{"compound": "amorphous HfO2 with 6.7 OH per nm²", "system": "surface O atom (bonded to Hf, and to C of the adsorbate; accepting an H bond from O; 1.4 Å below the adsorbate-free surface's top heavy atom) beside reacted CF2 (turned into CHF2 (with H from the slab, on Hf and O)), coverage 0.84 per nm²", "method": "PBEsol ΔSCF on r²SCAN+rVV10 geometries", "remark": "its lab check passed, but had no case like this; one small patch, and a learned potential made the glass; other products may be lower", "core-level O 1s binding energy (from the vacuum level of the adsorbate-free surface, calibrated to one measured line) [eV]": 536.49, "core-level O 1s binding-energy shift (relative to the substrate's own line) [eV]": 1.98}